DFT results

Hf2 O6 Ti1 [P21/c], (11-1) slab by r²SCAN+rVV10 => surface energy 1.6 J/m2
Sm2Ru5Ga9 [I4/mmm], (103) surface by r²SCAN => surface energy 1.6 J/m2
PbMg7Hg4Zn4S16 [I-4], (101) surface by r²SCAN (remark: perhaps lowered by a distortion) => surface energy 0.6 J/m2
Co4Pt [I4/m], (231) surface by r²SCAN+rVV10 => surface energy 2.6 J/m2
Fe1 La2 O5 [P21/c], (10-2) slab by r²SCAN => surface energy 0.5 J/m2
In1 N1 Y3 [Pm-3m], (210) slab by r²SCAN => surface energy 1.5 J/m2
yttrium pyrosilicate (Y2Si2O7) [P21/m], (101) slab by r²SCAN => surface energy 1.1 J/m2
β1-Cu3Al [Fm-3m], (110) slab by r²SCAN => surface energy 1.6 J/m2
Nb7 Rh6 [R-3m], (01-18) slab by r²SCAN => surface energy 2.5 J/m2
Mg1 Ru3 V2 [P-3m1], (10-12) slab by r²SCAN => surface energy 2.6 J/m2
Ta3Ru3Pt2 [Pmmm], (111) surface by r²SCAN => surface energy 2.6 J/m2
Al1 In2 N3 [Imm2], (100) slab by r²SCAN+rVV10 => surface energy 1.9 J/m2
Al1 Hf2 Mn8 Nb1 [P3m1], (0001) slab by r²SCAN => surface energy 2.5 J/m2
Al1 Cu1 S1 Se1 [I212121], (102) slab by r²SCAN => surface energy 0.6 J/m2
Ca1 Cr1 O12 P3 Ti1 [R3c], (01-12) slab by r²SCAN+U => surface energy 0.9 J/m2
Fe3 Mn1 [P4/mmm], (101) slab by r²SCAN => surface energy 2.4 J/m2